Simulation summary

| compound | space group | system | method | remark | result |
|---|---|---|---|---|---|
| beta-Si3N4 | P63/m | B on Si's site next to Ti on Si's site, charge 0, spin 1/2, about Cs symmetry | HSE06 | - | summed spin population Σρ(B) -0.01 electrons; summed spin population Σρ(N) 1.02 electrons; summed spin population Σρ(Si) 0.01 electrons; summed spin population Σρ(Ti) -0.01 electrons |
| 4H-SiC | P6$_3$mc | Mg-B pair (Mg$_{Si}$–B$_{Si}$), 4H polytype, charge state 0, S = 3/2, both on quasi-cubic Si sites, approximately C1 symmetry | PBEsol on HSE06 geometries | the ground state is unsure | summed spin population Σρ(B) 0.02 electrons; summed spin population Σρ(C) 2.64 electrons; summed spin population Σρ(Mg) 0.13 electrons; summed spin population Σρ(Si) 0.21 electrons |
| zinc-blende BN | - | Mg-C pair (Mg$_{B}$–C$_{N}$), charge state +1, total spin 1/2, approximate point group C1 | DD-PBE0 on HSE06 geometries | probably depends on the cell's size | summed spin population Σρ(B) -0.01 electrons; summed spin population Σρ(C) 0.02 electrons; summed spin population Σρ(Mg) 0.02 electrons; summed spin population Σρ(N) 0.97 electrons |
| sinoite (Si$_2$N$_2$O) | - | F-B pair (F$_{O}$–B$_{Si}$), charge state -1, total spin 1/2, approximate point group C1 | DD-PBE0 on HSE06 geometries | this charge is never the stable one | summed spin population Σρ(B) 0.02 electrons; summed spin population Σρ(F) 0.12 electrons; summed spin population Σρ(N) 0.22 electrons; summed spin population Σρ(O) 0.04 electrons; summed spin population Σρ(Si) 0.60 electrons |
| wurtzite GaN | P6$_3$mc | Cd-B pair (Cd$_{Ga}$–B$_{Ga}$), charge state 0, total spin 1/2, approximate point group C1 | PBEsol on HSE06 geometries | - | summed spin population Σρ(B) 0.00 electrons; summed spin population Σρ(Cd) 0.04 electrons; summed spin population Σρ(Ga) 0.01 electrons; summed spin population Σρ(N) 0.95 electrons |
| diamond (C) | - | O-B pair (O$_{C}$–B$_{C}$), charge state -2, total spin 1/2, approximate point group C1 | DD-PBE0 on HSE06 geometries | - | summed spin population Σρ(B) 0.00 electrons; summed spin population Σρ(C) 0.88 electrons; summed spin population Σρ(O) 0.12 electrons |